Calculated properties

We ran r2SCAN on HSE06 geometries on Ir on Ga's site in InGaZnO4 [P2/m] (Ga and Zn ordered in rows, charge 0, spin 1, about Cs symmetry, nucleus: Ir with 5 O at 2.02 to 2.10 Å, part of the defect and with the most spin) (remark: transition-metal guests' couplings missed their lab check; the orbital term is left out, and may be large; the isotropic part lacks core polarization; in a test radical the isotropic part was over 25% off the all-electron value) and found that its anisotropic ¹⁹³Ir hyperfine constant b (A∥ = a + 2b) is -19.0 MHz.
We ran r2SCAN on HSE06 geometries on the point defect Ir_Al in alpha-Al2O3 [No. 167] (charge +3, spin 3/2, about C3 symmetry, nucleus: Ir with 6 O at 1.87 to 1.94 Å, part of the defect and with the most spin) (remark: transition-metal guests' couplings missed their lab check; the orbital term is left out, and may be large; the isotropic part lacks core polarization; in a test radical the isotropic part was over 25% off the all-electron value) and found that its anisotropic ¹⁹³Ir hyperfine constant b (A∥ = a + 2b) is 0.15 MHz.